Task: estimate the DFT (PBEsol) result for the (111) surface of Au2HfAl [Fm-3m].
Answer: surface energy 1.28 J/m2

Q: What does DFT (r2SCAN) give for cubic Mg15ZnO16 (110) [F-43m, cubic] (remark: perhaps lowered by a distortion)?
A: The surface energy is 0.48 J/m2.

Task: estimate the r2SCAN+rVV10 result for the (103) surface of Tl5Te3 [I4/mcm].
Answer: surface energy 0.40 J/m2

Q: What does DFT (r2SCAN) give for tetragonal SrAl2Ge2 (103) [I4/mmm, tetragonal]?
A: The surface energy is 0.53 J/m2.